DFT results

Q: What does GGA-PBEsol give for monoclinic In₂GaAl₃N₆ in Cm, monoclinic (-3.6% biaxial strain in the (001) plane)?
A: The theoretical Eg is 1.4 eV.

Task: estimate the HSE06@PBE result for monoclinic GeHfO₄ in P2₁, monoclinic.
Answer: theoretical Eg 6.2 eV

Q: What does GGA-PBE give for tetragonal K₂OsCl₅Br in I4mm, tetragonal (+3% biaxial strain in the (001) plane)?
A: The theoretical Eg is 0.0 eV.

Task: estimate the GGA-PBE result for monoclinic NaMgBO₃ in C2/c, monoclinic (+0.5% uniaxial strain along [100]).
Answer: theoretical Eg 3.6 eV

Task: estimate the RPBE result for tetragonal NaTi₂CAs in P4mm, tetragonal (-3.6% uniaxial strain along [100]).
Answer: theoretical Eg 0.0 eV

Q: What does HSE06@PBE give for W4S3Se5 in P3m1?
A: The theoretical Eg is 1.2 eV.

Q: What does GW (G₀W₀@PBE) give for orthorhombic InGaPAs in Pmm2, orthorhombic?
A: The theoretical Eg is 1.0 eV.

Task: estimate the GGA-PBEsol result for tetragonal Cu₂InGaSe₄ in I-4, tetragonal (+4.5% shear strain between [001] and [100]).
Answer: theoretical Eg 0.0 eV

Task: estimate the PBE0 result for triclinic Sc₃Al₂InN₆ in P-1, triclinic (P-1 order with 36% unlike pairs).
Answer: theoretical Eg 3.3 eV

Task: estimate the r2SCAN meta-GGA result for cubic SnV₃Ge₄ in P-43m, cubic (on the lattice of SnSi3Ge4).
Answer: theoretical Eg 0.0 eV

Q: What does r2SCAN+D3(BJ)-ATM give for TaMoS3Te in P3m1?
A: The theoretical Eg is 0.0 eV.

Task: estimate the GGA-PBE result for trigonal Ge₂Si in P3m1, trigonal.
Answer: theoretical Eg 0.5 eV

Q: What does LAK give for Sr2HgB2O6 in R-3m (-3% biaxial strain in the (0001) plane, other dimensions held)?
A: The theoretical Eg is 2.2 eV.

Q: What does r2SCAN meta-GGA give for tetragonal Sr₂HfSnO₆ in I4/m, tetragonal (+2% uniaxial strain along [110], other dimensions held)?
A: The theoretical Eg is 4.7 eV.

Task: estimate the r2SCAN meta-GGA result for GaBNP in P3m1.
Answer: theoretical Eg 0.7 eV

Q: What does HSE06 hybrid DFT give for In5GaAs6 in Cm?
A: The theoretical Eg is 0.2 eV.